Simulation summary

LDA predicts that Cu2HgSnTe4 (I-42m) has a formation energy of -0.11 eV per atom. HSE06 gives half-Heusler SnPtZr (remark: doubtful: it includes the strain energy of another functional's geometry) a formation energy of -1.24 eV per atom.